Simulation summary

DFT-r2SCAN gives ScZrAu [Pnma] a nearest neighbours (Zr–Au) of 2.75 Å and a nearest neighbours (Sc–Au) of 2.85 Å.
r2SCAN+U gives PbGa2UBr8 [P2/m] a site moments (U) of 1.98 μB.